Computed values

1. MgScSn in P4/nmm, No. 129: r2SCAN meta-GGA quadrupole coupling size (Mg) 2.60 MHz, highest NQR line (Mg) 0.780 MHz, field gradient Vzz (Sn) 9.40 ×10²¹ V/m², field gradient's asymmetry (Sn) 0.00
2. Na(H2SeO3)(HSeO3) in Pc: r2SCAN meta-GGA nearest neighbours (H–O) 0.99 Å, nearest neighbours (Se–O) 1.65 Å, nearest neighbours (Na–O) 2.31 Å
3. B2Ni3Rh in C2/m, No. 12: r2SCAN meta-GGA states at the Fermi level per eV per atom of its element (Ni 3d) 0.40, states at the Fermi level per eV per atom of its element (Rh 4d) 0.59, states at the Fermi level per eV per atom of its element (B 2p) 0.098
4. GaMn6N2Ni in Fm-3m, No. 225: r2SCAN meta-GGA (remark: metallic, and in good metals electrons carry most of the heat) bulk over shear modulus 1.57, longitudinal sound speed 6.39 km/s, transverse sound speed 3.75 km/s, mean sound speed 4.16 km/s, Debye temperature 539 K, minimum lattice thermal conductivity 1.5 W/(m K)
5. AlCaF6 in Fm-3m, No. 225: r2SCAN meta-GGA elastic constant (C11) 146 GPa, elastic constant (C12) 20.3 GPa, elastic constant (C44) 5.7 GPa
6. ordered W0.5Mo0.5 in Fd-3m, No. 227: r2SCAN meta-GGA elastic constant (C11) 527 GPa, elastic constant (C12) 182 GPa, elastic constant (C44) 125 GPa
7. Ca2In3Mg6 in P-62m, No. 189: r2SCAN meta-GGA absorption of a small sphere in water (400 to 700 nm) 17 μm²/μm³, absorption of a small sphere in water (700 to 1350 nm) 4.5 μm²/μm³
8. Ni(NO3)2·6H2O in P-1, No. 2: r2SCAN+U+rVV10 mean electron mass 12.00 electron masses
9. Cu3In3Mg2 in P6_3/mcm, No. 193: r2SCAN meta-GGA electrons per atom (filled shells, Cu 3d) 9.8, band centre from the Fermi level (filled shells, Cu 3d) -3.49 eV, electrons per atom (filled shells, In 5s) 1.4, band centre from the Fermi level (filled shells, In 5s) -5.53 eV, electrons per atom (filled shells, In 5p) 2.5, band centre from the Fermi level (filled shells, In 5p) -3.24 eV
10. CoPd2Pt in P4/mmm: r2SCAN meta-GGA field gradient Vzz (Co) -5.27 ×10²¹ V/m², field gradient's asymmetry (Co) 0.00, quadrupole coupling size (Co) 53.5 MHz, highest NQR line (Co) 11.5 MHz, field gradient Vzz (Pd) 1.41 ×10²¹ V/m², field gradient's asymmetry (Pd) 0.00
11. AlF8KSn2 in P-1, No. 2: r2SCAN meta-GGA mean electron mass 1.10 electron masses
12. C11H8HgI3N3O in C2/m, No. 12: r2SCAN+rVV10 nearest neighbours (Hg–N) 2.48 Å, nearest neighbours (Hg–I) 2.64 Å
13. Y2AuAl6Si4 in R-3m: r2SCAN meta-GGA bulk modulus 90 GPa
14. Pd6Cu2Sb in C2/m: r2SCAN meta-GGA interband ε2 (3 eV) 9.5, interband ε2 (5 eV) 5.6
15. La3Zn9Al2 in Immm: r2SCAN meta-GGA volume 19.5 Å³ per atom
16. C15H17NO5S2 in P2_1, No. 4: r2SCAN+rVV10 electron mass (along b) 4.3 m_e
17. K3NpTe6Zr2 in P-1, No. 2: HSE06 hybrid DFT computed band gap 0.00 eV
18. MnC6H2O4N2·2H2O in P-1, No. 2: r2SCAN+rVV10 elastic constant (C45) -8.3 GPa, elastic constant (C46) -3.8 GPa, elastic constant (C56) 8.1 GPa
19. Sr3Pt8Bi in R3m: r2SCAN meta-GGA reflectance (450 nm) 53 %, reflectance (550 nm) 51 %, reflectance (633 nm) 53 %, reflectance (650 nm) 54 %
20. Na2Mn3Br8 in R-3m: r2SCAN+U+rVV10 distance to the next valence band of its spin 0.00 eV
21. Eu(SeO3)Cl in Pnma: r2SCAN meta-GGA field gradient Vzz (Se) -35.5 ×10²¹ V/m², field gradient's asymmetry (Se) 0.15, field gradient Vzz (Cl) 4.94 ×10²¹ V/m², field gradient's asymmetry (Cl) 0.42, quadrupole coupling size (Cl) 9.76 MHz, highest NQR line (Cl) 5.02 MHz
22. NH4CN7 in P21: r2SCAN+rVV10 electron mass (along b) 6.6 m_e
23. SrPt4Ge12 in Im-3: r2SCAN meta-GGA states at the Fermi level per eV per atom of its element (Sr 4d) 0.28, states at the Fermi level per eV per atom of its element (Pt 5d) 0.15, states at the Fermi level per eV per atom of its element (Ge 4s) 0.037, states at the Fermi level per eV per atom of its element (Ge 4p) 0.54
24. BaSrPd4 in F-43m: r2SCAN meta-GGA energy of formation -0.64 eV per atom